InBNP (Cm) | PBE+D3(BJ) | density of states within about 0.2 eV of the Fermi level 0.332 states/eV per atom | mean Fermi velocity 4.821 10⁵ m/s
Ir1 Ru3 (No. 65), at 4 gigapascals | LDA (VWN) | density of states within about 0.2 eV of the Fermi level 1.770 states/eV per atom | mean Fermi velocity 3.504 10⁵ m/s | spin polarisation near the Fermi level -5.02 % | largest spin moment on one atom 0.480 μB
Mo2PtNiSi4 (Pm) | PBE | density of states within about 0.2 eV of the Fermi level 0.320 states/eV per atom
PtCoSe2 (R-3m) | rSCAN | density of states within about 0.2 eV of the Fermi level 0.702 states/eV per atom | mean Fermi velocity 3.151 10⁵ m/s